Computed values

Q: What does PET-MAD-S 1.6 (machine-learned potential) give for Zn₂AsBr (I-42d, No. 122)?
A: The G_VRH is 17.50 GPa, the E_Hill is 46.03 GPa, the C11 is 53.77 GPa, the C12 is 33.63 GPa, the C13 is 32.85 GPa and the C33 is 69.30 GPa.

Q: What does PET-OMAD-S+D3(BJ) (machine-learned potential) give for Al₂SSe₂ (C2/m, No. 12)?
A: The G_VRH is 23.16 GPa, the E_Hill is 57.31 GPa, the relative energy E_rel (reference: Imm2 structure) is -13.24 meV/atom and the VRH Poisson's ratio is 0.237.

Task: estimate the PET-MAD-S 1.6 (machine-learned potential) result for MgCaSe₂ (P4/mmm, No. 123).
Answer: G_VRH 37.66 GPa, E_Hill 92.53 GPa, relative energy E_rel (reference: R-3m structure) 47.34 meV/atom, VRH Poisson's ratio 0.229, longitudinal wave speed c_L in a polycrystal 5.228 km/s and polycrystalline shear wave velocity 3.101 km/s

Q: What does GFN1-xTB (tight binding) give for Al₅PAs₄ (Imm2, No. 44)?
A: The G_VRH is 29.98 GPa, the E_Hill is 78.38 GPa, the VRH Poisson's ratio is 0.307, the empirical Vickers hardness estimate is 4.528 GPa, the longitudinal wave speed c_L in a polycrystal is 5.482 km/s and the polycrystalline shear wave velocity is 2.893 km/s.